Computed values

Crystal, Symmetry, Functional, Remark, Result
Y2Ni2Ir2P3, I-4m2, r²SCAN, -, Y-4d N(EF) per eV per Y atom 0.58; Ni-3d N(EF) per eV per Ni atom 0.52; Ir-5d N(EF) per eV per Ir atom 0.26; P-3p N(EF) per eV per P atom 0.22
SrY3V4O16, P-4m2, r²SCAN, -, main component Vzz of the EFG tensor at Sr 3.37 ×10²¹ V/m²; quadrupole asymmetry parameter for strontium 0.00; absolute value of eQV_zz/h at the strontium nucleus 24.8 MHz; highest ν_NQR(Sr) 4.14 MHz
Sc2Sb, I4/mmm, r²SCAN, -, enthalpy of formation -0.87 eV per atom
Cs3Ba(PO4)2, C2/m, r²SCAN, -, enthalpy of formation -2.49 eV per atom
NiTc2O8, P-3m1, r2SCAN+U+rVV10, -, valence band effective density of states Nv at 300 K 4.1e+20 cm⁻³; VB1–VB2 splitting in the spin channel of the VBM 0.00 eV; magnitude of the VBM offset between spin channels 0.08 eV
CaCo2GeP, I4mm, r²SCAN, -, mean atoms-in-molecules (AIM) charge on Ca 1.39 e; mean atoms-in-molecules (AIM) charge on Co -0.09 e; mean atoms-in-molecules (AIM) charge on Ge -0.37 e; mean atoms-in-molecules (AIM) charge on P -0.84 e
BaSr2Ir, Cmcm, r2SCAN+rVV10, -, bare conduction-electron plasma energy Ep 2.48 eV; minimum unscreened ħω_p over polarizations 2.19 eV; energy of the lowest plasmon mode 9.39 eV; opaque-surface solar absorptance α_sol 52 %; visible light transmittance of a 10 nm film 36 %; width of the energy range where the principal components of Re ε differ in sign 0.00 eV
Cs4CaPb3F12, Im-3m, r²SCAN, -, volume 21.5 Å³ per atom
ordered Ba0.5Sr0.5Zn2, Immm, r²SCAN, "metallic, and in good metals electrons carry most of the heat", bulk-to-shear modulus ratio 2.74; longitudinal acoustic velocity 3.22 km s⁻¹; shear wave velocity 1.59 km s⁻¹; average elastic wave velocity vm 1.79 km s⁻¹; Debye temperature TD 178 K; minimum phonon thermal conductivity 0.40 W/(m K)
Rb4Ce3US8, R-3m, r2SCAN+rVV10 shifted to the HSE06 gap, -, refractive index n (λ → ∞) 2.29; optical permittivity ε_opt 5.25; refractive index at 589 nm 2.09; long-wavelength refractive-index anisotropy 0.265; refractive-index anisotropy at 589 nm 0.071; threshold energy for direct absorption of 1 per micrometer 1.04 eV
Tl3NdTm2Se6, C2/m, r2SCAN+rVV10, -, enthalpy of formation -1.59 eV per atom
ZrCu2P2, Cmcm, r²SCAN, -, single-crystal elastic constant C11 250 GPa; single-crystal elastic constant C12 109 GPa; single-crystal elastic constant C13 94.5 GPa; single-crystal elastic constant C22 221 GPa; single-crystal elastic constant C23 104 GPa; single-crystal elastic constant C33 254 GPa